Simulation summary

The point defect Ga_Sn^× (4-fold site) in tetragonal Sr2Cu4GaSn3 [P-4m2] (supercell size: 30 atoms) was studied in r²SCAN+SOC, where its density of states within about 0.4 eV of the Fermi level equals 0.406 states/eV per atom.
A neutral vanadium-on-Mn antisite defect in tetragonal TaVMn2Ir2Al2 [P-4m2] (supercell size: 32 atoms) was studied in r²SCAN, where its density of states within about 0.4 eV of the Fermi level equals 0.201 states/eV per atom, its spin polarisation near the Fermi level equals -53.45 %, its net spin moment of the cell equals 2.128 μB and its largest spin moment on one atom equals 1.850 μB.
Within GGA-PBEsol, LiRuBi2O6 [P21/c] (remark: not the ground state) is found to have a density of states within about 0.4 eV of the Fermi level of 0.344 states/eV per atom, a spin polarisation near the Fermi level of -7.83 % and a largest spin moment on one atom of 1.332 μB.
Within DFT-LDA, the point defect Cu_i^× in tetragonal PtAu2Cu4 [I4/mmm] (supercell size: 28 atoms) is found to have a density of states within about 0.4 eV of the Fermi level of 0.315 states/eV per atom.
Within DFT-LDA, the point defect Va_Ir^× (4-fold site) in tetragonal Ca2RhIr3Sn4 [P-4m2] (supercell size: 30 atoms) is found to have a density of states within about 0.4 eV of the Fermi level of 0.524 states/eV per atom.
Within BEEF-vdW, the point defect Pb_Sb in tetragonal Sc4CSb2 [I4/mmm] (substitution level 1/10) is found to have a density of states within about 0.4 eV of the Fermi level of 0.742 states/eV per atom.
Within r²SCAN, cubic YIn7 [Fm-3m] is found to have a density of states within about 0.4 eV of the Fermi level of 0.460 states/eV per atom.
Within HSE, trigonal Au5InSn6 [P-3m1] is found to have a density of states within about 0.4 eV of the Fermi level of 0.292 states/eV per atom.
Within HSE, the point defect Y_Zr in cubic Zr6GaBi [Pm-3] (substitution level 1/24) is found to have a density of states within about 0.4 eV of the Fermi level of 0.934 states/eV per atom.
Ga5Al3N5P3 [P3m1] was studied in GGA-PBEsol, where its density of states within about 0.4 eV of the Fermi level equals 0.068 states/eV per atom.
The point defect Au_Ni (site 4 of 4) in tetragonal MnFe2Ni3 [P4/mmm] (doped with 16.7% gold) was studied in MS0, where its density of states within about 0.4 eV of the Fermi level equals 0.606 states/eV per atom, its spin polarisation near the Fermi level equals -52.51 %, its net spin moment of the cell equals 22.84 μB and its largest spin moment on one atom equals 3.723 μB.
Within DFT-LDA, hexagonal NbB2 is found to have a density of states within about 0.4 eV of the Fermi level of 0.347 states/eV per atom.
Within HSE, orthorhombic HfAgZn14 [Amm2] is found to have a density of states within about 0.4 eV of the Fermi level of 0.248 states/eV per atom.
Within r²SCAN, the point defect Si_Al in B2 CoAl (substitution level 1/16) is found to have a density of states within about 0.4 eV of the Fermi level of 0.518 states/eV per atom.
Within GGA-PBEsol, tetragonal CoNi5Ga2 [I4/mmm] is found to have a density of states within about 0.4 eV of the Fermi level of 1.082 states/eV per atom, a spin polarisation near the Fermi level of -46.03 %, a shear modulus (Hill average) of 81.82 GPa, a Young's modulus (Hill average) of 216.8 GPa, a largest spin moment on one atom of 1.245 μB and a magnetocrystalline anisotropy (positive for an easy axis) of 0.085 meV/atom.
Within HSE, 211 MAX phase V2AlC is found to have a density of states within about 0.4 eV of the Fermi level of 0.390 states/eV per atom.
Within optB88-vdW, Ni4AuIn [F-43m] (remark: not the ground state; doubtful) is found to have a density of states within about 0.4 eV of the Fermi level of 1.054 states/eV per atom.
Within HISS, Zn3Al5 [R-3m] is found to have a density of states within about 0.4 eV of the Fermi level of 0.266 states/eV per atom.
Within GGA-PBEsol, the point defect Mg_Ba^× in tetragonal BaSrMg2Si2 [P4mm] (supercell size: 24 atoms) is found to have a density of states within about 0.4 eV of the Fermi level of 0.198 states/eV per atom.
tetragonal Ta2IrRu5Si4 [I4/mmm] was studied in HISS, where its density of states within about 0.4 eV of the Fermi level equals 0.373 states/eV per atom and its energy of mixing from TaRu3Si2 and TaIr3Si2 in the P4/mmm structure equals -15.90 meV/atom.
rhombohedral AuSnSb [R3] was studied in SCAN, where its density of states within about 0.4 eV of the Fermi level equals 0.419 states/eV per atom.
The point defect Mo_W in hexagonal TiW2NbSe8 [P-6m2] (substitution level 1/8) was studied in HSE (remark: doubtful: the cells may differ in a second way, such as a distortion that only some of them made, so their differences needn't come from the stated change), where its density of states within about 0.4 eV of the Fermi level equals 0.217 states/eV per atom.
Within r²SCAN, Sb substituting for Si in CsCl-type RuSi [Pm-3m] (1 in 16) (remark: doubtful: the average over energy may be far from the value at the Fermi level itself, and can even change the other way) is found to have a density of states within about 0.4 eV of the Fermi level of 0.224 states/eV per atom.
Within HSE, the point defect Va_Zn^× (next to 2 Co) in orthorhombic ZrCoZn4 [Pmma] (supercell size: 24 atoms) is found to have a density of states within about 0.4 eV of the Fermi level of 0.405 states/eV per atom.
Within r²SCAN, the point defect O_C (site 1 of 3) in rhombohedral Ti3MoC3N [R3m] (substitution level 1/12) is found to have a density of states within about 0.4 eV of the Fermi level of 0.320 states/eV per atom.
Within BEEF-vdW, the point defect Mo_Ta (site 1 of 2) in 6R-TaS2 (substitution level 1/8) (remark: doubtful: the cells may differ in a second way, such as a distortion that only some of them made, so their differences needn't come from the stated change) is found to have a density of states within about 0.4 eV of the Fermi level of 0.560 states/eV per atom.
Within r²SCAN, the point defect Bi_Ge (site 1 of 3) in monoclinic Sn4Ge3Si3 [Cm] (substitution level 1/9) is found to have a density of states within about 0.4 eV of the Fermi level of 0.175 states/eV per atom.
Within MS-PBEl, orthorhombic Pd5SnTe2 [Fmmm] is found to have a density of states within about 0.4 eV of the Fermi level of 0.407 states/eV per atom.
The point defect Ga_In (next to 3 Bi, 6 In and 3 Sn) in monoclinic In3SnBi [C2/m] (substitution level 1/18) was studied in HSE (remark: doubtful), where its density of states within about 0.4 eV of the Fermi level equals 0.389 states/eV per atom.
Within r²SCAN+D3(BJ)-ATM, a neutral O vacancy (site 2 of 4) in Sr3Zr2RuO9 [P4/mmm] (30-atom cell) is found to have a density of states within about 0.4 eV of the Fermi level of 0.137 states/eV per atom, a spin polarisation near the Fermi level of -78.59 %, a net spin moment of the cell of 2.028 μB and a largest spin moment on one atom of 0.683 μB.
The point defect O_N (next to 3 Ta and 3 Ti) in trigonal Ti3TaAl2N2 [P3m1] (substitution level 1/8) was studied in mBEEF, where its density of states within about 0.4 eV of the Fermi level equals 0.436 states/eV per atom.
Ag substituting for Li in LiPd2 [Fd-3m] (1 in 8) was studied in AM05, where its density of states within about 0.4 eV of the Fermi level equals 0.479 states/eV per atom.